Calculated properties

compound; case; functional; remark; result
gaseous Ir(PMe3); name: (trimethylphosphine)iridium; ωB97X-D3(BJ); -; Ir-P distance 2.115 Å
surface reaction Al(N(CH3)2)2(ads) + TaCl5(ads) → Al(N(CH3)2)2Cl(ads) + TaCl4(ads) on Al-terminated Al3Ta(110); -; harmonic transition-state theory on RPBE//rev-vdW-DF2; a lower minimum lies just before the saddle; "log10 of the forward rate constant in s⁻¹ (200 °C, per site at unit coverages) 9.1; log10 of the forward rate constant in s⁻¹ (300 °C, per site at unit coverages) 9.6; log10 of the forward rate constant in s⁻¹ (400 °C, per site at unit coverages) 9.9"
gaseous ZrCpCl⁻; quartet, anion of: chloro(cyclopentadienyl)zirconium; r2SCAN-D4//ωB97X-D3(BJ); "the doublet is spin-contaminated, so the true gap may differ much; a ground state's spin is unsure"; electronic energy of the doublet relative to the quartet 0.18 eV
gaseous CuH(vtms); name: hydrido(vinyltrimethylsilane)copper; ωB97M-V//ωB97X-D3(BJ); not checked against measurements; "adiabatic ionization energy (the cation is rearranged) 7.50 eV; adiabatic electron affinity 0.44 eV; anion vertical detachment energy 0.78 eV"